* BaAu9Sb2 in R-3m: r2SCAN real part ε_1 of the complex permittivity for 633 nm light -6.8, absorptive part ε_2 of the complex permittivity for 633 nm light 18
* Pt3Bi2S2 in C2/m: r2SCAN real part ε_1 of the complex permittivity for 633 nm light 2.6, absorptive part ε_2 of the complex permittivity for 633 nm light 19
* LaSn2Bi in P4/mmm: r2SCAN+rVV10 real part ε_1 of the complex permittivity for 633 nm light -13, absorptive part ε_2 of the complex permittivity for 633 nm light 21
* Ca3Cu2Sn2P4 in P-3m1: r2SCAN+rVV10 real part ε_1 of the complex permittivity for 633 nm light 20, absorptive part ε_2 of the complex permittivity for 633 nm light 4.5
* Sr2ZnSbO6 in I4/m: r2SCAN real part ε_1 of the complex permittivity for 633 nm light 0.91, absorptive part ε_2 of the complex permittivity for 633 nm light 0.57
* CaMg4Ag2 in P42/mnm: r2SCAN real part ε_1 of the complex permittivity for 633 nm light -19, absorptive part ε_2 of the complex permittivity for 633 nm light 14
* Ir2TaAl in P4/mmm: r2SCAN real part ε_1 of the complex permittivity for 633 nm light 12, absorptive part ε_2 of the complex permittivity for 633 nm light 17
* PdAlTe4 in C2/m: r2SCAN+rVV10 real part ε_1 of the complex permittivity for 633 nm light -13, absorptive part ε_2 of the complex permittivity for 633 nm light 20
* Ti2Pd9Zn in P4/mmm: r2SCAN real part ε_1 of the complex permittivity for 633 nm light -2.9, absorptive part ε_2 of the complex permittivity for 633 nm light 45
* gold(I) fluoride (AuF) in P21/m: r2SCAN+rVV10 real part ε_1 of the complex permittivity for 633 nm light 7.4, absorptive part ε_2 of the complex permittivity for 633 nm light 9.0
* Rh5PdAl4 in P4/mmm: r2SCAN real part ε_1 of the complex permittivity for 633 nm light -5.8, absorptive part ε_2 of the complex permittivity for 633 nm light 19
* NbNi9As2 in P4/mmm: r2SCAN real part ε_1 of the complex permittivity for 633 nm light -2.8, absorptive part ε_2 of the complex permittivity for 633 nm light 26